Calculated properties

FeGa2LaPt (I-4m2) was studied in MACE-MPA-0 (machine-learned potential), where its Hill-averaged shear modulus GH equals 28.46 GPa, its Hill-averaged Young's modulus equals 76.25 GPa, its stiffness matrix element C11 equals 118.2 GPa, its stiffness matrix element C12 equals 41.75 GPa, its stiffness matrix element C13 equals 72.12 GPa and its stiffness matrix element C33 equals 108.7 GPa.

Within MACE-MPA-0 (machine-learned potential), Li4GeO4 (P-1) is found to have a Hill-averaged shear modulus GH of 44.36 GPa, a Hill-averaged Young's modulus of 110.8 GPa, a Poisson's ratio (Voigt–Reuss–Hill average) of 0.249, an aggregate compressional wave velocity VP of 6.718 km s⁻¹, an aggregate shear-wave velocity VS of 3.885 km s⁻¹ and a θD from elastic constants of 589.7 K.

N2OSiTi (Cc) was studied in PBE, where its Hill-averaged shear modulus GH equals 45.67 GPa, its Hill-averaged Young's modulus equals 120.6 GPa, its Poisson's ratio (Voigt–Reuss–Hill average) equals 0.321, its aggregate compressional wave velocity VP equals 7.909 km s⁻¹ and its aggregate shear-wave velocity VS equals 4.062 km s⁻¹.

Within PET-OMat-S (machine-learned potential), HfN4Nb2Ta (C2/m) is found to have a Hill-averaged shear modulus GH of 111.6 GPa, a Hill-averaged Young's modulus of 294.6 GPa, a Poisson's ratio (Voigt–Reuss–Hill average) of 0.320, an aggregate compressional wave velocity VP of 6.155 km s⁻¹, an aggregate shear-wave velocity VS of 3.165 km s⁻¹ and a θD from elastic constants of 471.6 K.

Within PET-OMAD-S (machine-learned potential), N4Sn3 (I-43d) is found to have a Hill-averaged shear modulus GH of 42.07 GPa, a Hill-averaged Young's modulus of 110.2 GPa, a stiffness matrix element C11 of 119.0 GPa, a stiffness matrix element C12 of 85.18 GPa and a stiffness matrix element C44 of 76.11 GPa. Measurements on N4Sn3 (γ, spinel, Fd-3m) find a shear modulus of 64 GPa (nanoindentation).

Within SevenNet-l3i5 (machine-learned potential), Bi2FeO6Ru (R3) is found to have a Hill-averaged shear modulus GH of 37.26 GPa, a Hill-averaged Young's modulus of 99.98 GPa, a stiffness matrix element C11 of 193.7 GPa, a stiffness matrix element C12 of 121.0 GPa, a stiffness matrix element C13 of 76.83 GPa and a stiffness matrix element C33 of 100.3 GPa.

MoRu3Si3V2 (Amm2) was studied in PET-OMAD-S (machine-learned potential), where its Hill-averaged shear modulus GH equals 102.7 GPa, its Hill-averaged Young's modulus equals 268.7 GPa, its Poisson's ratio (Voigt–Reuss–Hill average) equals 0.308, its aggregate compressional wave velocity VP equals 6.788 km s⁻¹, its aggregate shear-wave velocity VS equals 3.576 km s⁻¹ and its θD from elastic constants equals 500.6 K.

Al8NbTa2Ti (Imm2) was studied in PET-OMAD-S (machine-learned potential), where its Hill-averaged shear modulus GH equals 65.74 GPa and its Hill-averaged Young's modulus equals 168.1 GPa.

Within MACE-MPA-0 (machine-learned potential), HfO6Sr2Ti (P4/mmm) is found to have a Hill-averaged shear modulus GH of 101.2 GPa, a Hill-averaged Young's modulus of 252.8 GPa, a stiffness matrix element C11 of 300.9 GPa, a stiffness matrix element C12 of 112.9 GPa, a stiffness matrix element C13 of 89.70 GPa and a stiffness matrix element C33 of 324.1 GPa.

SnPbSi6 (R3m) was studied in PBE, where its Hill-averaged shear modulus GH equals 39.93 GPa, its Hill-averaged Young's modulus equals 99.40 GPa, its stiffness matrix element C11 equals 126.0 GPa, its stiffness matrix element C12 equals 39.89 GPa, its stiffness matrix element C13 equals 32.67 GPa and its stiffness matrix element C33 equals 122.1 GPa.

B4InN5 (R3m) was studied in MACE-MPA-0 (machine-learned potential) (remark: doubtful: it relaxed to a cell whose proportions differ from the given one's by over 8%), where its Hill-averaged shear modulus GH equals 147.4 GPa, its Hill-averaged Young's modulus equals 373.5 GPa, its stiffness matrix element C11 equals 558.6 GPa, its stiffness matrix element C12 equals 151.1 GPa, its stiffness matrix element C13 equals 162.7 GPa and its stiffness matrix element C33 equals 369.4 GPa.

Al2In2PSb3 (Pmm2) was studied in SevenNet-l3i5 (machine-learned potential), where its Hill-averaged shear modulus GH equals 19.94 GPa, its Hill-averaged Young's modulus equals 52.43 GPa, its Poisson's ratio (Voigt–Reuss–Hill average) equals 0.315, its Vickers hardness predicted by an empirical model equals 3.011 GPa, its aggregate compressional wave velocity VP equals 3.986 km s⁻¹ and its aggregate shear-wave velocity VS equals 2.073 km s⁻¹.

ordered Si0.5Ge0.5 (P6_3/mmc) was studied in PET-OMat-S (machine-learned potential) (remark: doubtful: it relaxed to a cell whose proportions differ from the given one's by over 8%), where its Hill-averaged shear modulus GH equals 14.36 GPa, its Hill-averaged Young's modulus equals 39.83 GPa and its relative total energy (P3m1 phase taken as zero) equals 364.1 meV/atom.

Within MACE-MPA-0 (machine-learned potential), D022 Al3Ti is found to have a Hill-averaged shear modulus GH of 86.32 GPa, a Hill-averaged Young's modulus of 211.0 GPa, a stiffness matrix element C11 of 199.5 GPa, a stiffness matrix element C12 of 118.3 GPa, a stiffness matrix element C13 of 64.46 GPa and a stiffness matrix element C33 of 245.6 GPa. In experiments on it, the shear modulus is 93 GPa (tI8, polycrystal, average of single-crystal constants), the Young's modulus is 215 GPa, the C11 is 217.7 GPa (tetragonal, single crystal), the C12 is 57.7 GPa (tetragonal, single crystal), the C13 is 45.5 GPa (tetragonal, single crystal) and the C33 is 217.5 GPa (tetragonal, single crystal).

bcc Be was studied in PET-OMAD-S (machine-learned potential), where its Hill-averaged shear modulus GH equals 49.48 GPa, its Hill-averaged Young's modulus equals 130.0 GPa, its energy with respect to the hexagonal close-packed structure equals 87.91 meV/atom and its Poisson's ratio (Voigt–Reuss–Hill average) equals 0.314. As measured, Be (70-layer polytype, P63/mmc) has a Young's modulus of 303 GPa (polycrystal, hot isostatic pressed, grade I-70H). As measured, Be (P63/mmc) has a shear modulus of 147 GPa. As measured, Be (hexagonal, P63/mmc) has a Poisson's ratio of 0.05.

CdS (Cmcm) (lattice parameters set to MnS values) was studied in r²SCAN, where its Hill-averaged shear modulus GH equals 11.49 GPa, its Hill-averaged Young's modulus equals 32.62 GPa, its Poisson's ratio (Voigt–Reuss–Hill average) equals 0.420, its aggregate compressional wave velocity VP equals 3.847 km s⁻¹, its aggregate shear-wave velocity VS equals 1.432 km s⁻¹ and its θD from elastic constants equals 174.3 K. Measurements on unstrained CdS (P63mc) find a Young's modulus of 45 GPa, a Poisson's ratio of 0.38 and a transverse speed of sound of 1.76 km/s. Measurements on unstrained CdS (hexagonal, P63mc) find a shear modulus of 15 GPa (polycrystal, 293 K). Measurements on unstrained CdS (wurtzite, P63mc) find a longitudinal speed of sound of 4.24 km/s and a Debye temperature of 215 K (calorimetric, low-temperature limit).